DFT results

[PBEsol] VNbO4 in I-4m2, (100) surface plane, 7.7 Å film: average DOS within approximately ±0.2 eV of the Fermi level = 0.525 states/eV per atom, spin polarization around the Fermi energy = 86.55 %, max. atomic spin moment ms = 1.732 μ_B
[PBE] Si3C, (11-20) film, about 8 Å thick, with Ge for the outermost Si: average DOS within approximately ±0.2 eV of the Fermi level = 0.264 states/eV per atom
[PBE] NiFe in R-3m, (11-20) surface, 7.4 Å film: average DOS within approximately ±0.2 eV of the Fermi level = 1.030 states/eV per atom, spin polarization around the Fermi energy = -67.45 %, max. atomic spin moment ms = 2.917 μ_B
[PBEsol] α-AuTi3 in Pm-3m, (111) surface plane, 7.0 Å film: average DOS within approximately ±0.2 eV of the Fermi level = 1.518 states/eV per atom